When Pd4SrO8 (R-3m) (+3% biaxial strain in the (0001) plane, other dimensions held) is calculated with PBEsol (remark: doubtful: the average over energy may be far from the value at the Fermi level itself, and can even change the other way), the density of states within about 0.4 eV of the Fermi level is 0.735 states/eV per atom.
When WTa2Al8 (C2/m) is calculated with AM05, the density of states within about 0.4 eV of the Fermi level is 0.398 states/eV per atom.
We ran r2SCAN on Mo2Y5Se12 (C2/m) and found that its density of states within about 0.4 eV of the Fermi level is 0.339 states/eV per atom.
We ran r2SCAN+SOC on Nb5BaO8 (P4/m) (-0.75% biaxial strain in the (001) plane) and found that its density of states within about 0.4 eV of the Fermi level is 0.163 states/eV per atom.
When IrCuAg2Co2 (C2/m) is calculated with r2SCAN, the density of states within about 0.4 eV of the Fermi level is 0.589 states/eV per atom, the spin polarisation near the Fermi level is -46.68 % and the largest spin moment on one atom is 2.153 μB.
We ran EV93 on Ir2Cu2Ag2Ni (P1) (P1 order with 46% unlike pairs) and found that its density of states within about 0.4 eV of the Fermi level is 0.878 states/eV per atom.
We ran PBEsol on Na3NiO2 (P42/mnm) and found that its density of states within about 0.4 eV of the Fermi level is 0.468 states/eV per atom, its spin polarisation near the Fermi level is -98.13 % and its largest spin moment on one atom is 0.750 μB.
When PbSnO3 (Fd-3m) (at 6 GPa) is calculated with r2SCAN+SOC, the density of states within about 0.4 eV of the Fermi level is 0.498 states/eV per atom.
We ran N12 on CoNiAu2Sn8 (Fmmm) and found that its density of states within about 0.4 eV of the Fermi level is 0.497 states/eV per atom.
When Sn4Ru6Pd (P3m1) (at 6 GPa) is calculated with AM05+SOC, the density of states within about 0.4 eV of the Fermi level is 0.966 states/eV per atom and the largest spin moment on one atom is 0.017 μB.
We ran r2SCAN on dicobalt carbide (Pbcn) (on the lattice of Co2N) and found that its density of states within about 0.4 eV of the Fermi level is 1.115 states/eV per atom, its shear modulus (Hill average) is 96.29 GPa, its Young's modulus (Hill average) is 260.4 GPa, its Poisson's ratio (Hill average) is 0.352, its longitudinal speed of sound in a polycrystal is 7.205 km/s and its transverse speed of sound in a polycrystal is 3.443 km/s.
When CoRuTa2 (P4/mmm) (at 12 GPa) is calculated with SCAN, the density of states within about 0.4 eV of the Fermi level is 0.578 states/eV per atom and the largest spin moment on one atom is 1.581 μB.
When Au2V (Cmcm) (-4.5% uniaxial strain along [100], other dimensions held) is calculated with HSE06 (remark: doubtful), the density of states within about 0.4 eV of the Fermi level is 0.315 states/eV per atom, the largest spin moment on one atom is 2.450 μB, the energy relative to the unstrained cell is 26.37 meV/atom and the uniaxial stress, positive in tension is -12.24 GPa.
When LuLaP2 (P4/mmm) (P2/m order with 67% unlike pairs) is calculated with WC, the density of states within about 0.4 eV of the Fermi level is 0.161 states/eV per atom.
When Sn3WS4Se4 (Pm) is calculated with r2SCAN+rVV10, the density of states within about 0.4 eV of the Fermi level is 0.206 states/eV per atom.
We ran HSE06 on GaNiMo4S8 (F-43m) (on the lattice of Cr4NiGaS8) and found that its density of states within about 0.4 eV of the Fermi level is 0.393 states/eV per atom.
We ran PBEsol on Ge10Sn3SiC2 (Cm) (+1.2% uniaxial strain along [010]) and found that its density of states within about 0.4 eV of the Fermi level is 0.191 states/eV per atom, its energy relative to the unstrained cell is 0.836 meV/atom and its uniaxial stress, positive in tension is 1.088 GPa.
When Y2NiGe3 (P6/mmm) (+1.5% biaxial strain in the (11-20) plane) is calculated with PBEsol, the density of states within about 0.4 eV of the Fermi level is 0.396 states/eV per atom, the energy relative to the unstrained cell is 4.727 meV/atom and the mean in-plane stress, positive in tension is 2.694 GPa.
When Ni8RhTa2 (C2/m) is calculated with r2SCAN, the density of states within about 0.4 eV of the Fermi level is 0.992 states/eV per atom.
We ran HSE06 on ZrNbMo2Cr4C4 (I4mm) (at 5 GPa) and found that its density of states within about 0.4 eV of the Fermi level is 0.452 states/eV per atom.
When Bi2Ir2O7 (Fd-3m) (+1.5% biaxial strain in the (111) plane, other dimensions held) is calculated with PBEsol, the density of states within about 0.4 eV of the Fermi level is 0.355 states/eV per atom, the energy relative to the unstrained cell is 7.332 meV/atom and the mean in-plane stress, positive in tension is 6.516 GPa.
We ran r2SCAN on NiHf4Sb (P4/mcc) and found that its density of states within about 0.4 eV of the Fermi level is 0.871 states/eV per atom.
When AlGa5N2As4 (Cm) (+1.5% uniaxial strain along [001]) is calculated with LDA, the density of states within about 0.4 eV of the Fermi level is 0.037 states/eV per atom.
When Pd6NbTa (P2_1/m) (at 8 GPa) is calculated with mTASK, the density of states within about 0.4 eV of the Fermi level is 0.466 states/eV per atom.